DFT results

formula  case  theory  remark  ⁷¹Ga quadrupolar coupling constant C_Q [MHz]  quadrupolar asymmetry parameter η_Q
a-InGaZnO₄  Ga atom (bonded to 4 O; to 5 O without the defect; 2.24 Å from the defect) at an O vacancy (charge +2; the missing O was bonded to 3 In and 1 Ga; nearest metals In at 2.2 Å, Ga at 2.2 Å, In at 2.4 Å, In at 2.9 Å and Zn at 3.5 Å)  r2SCAN meta-GGA  such values missed their lab check; a learned potential made the glass  7.3  0.86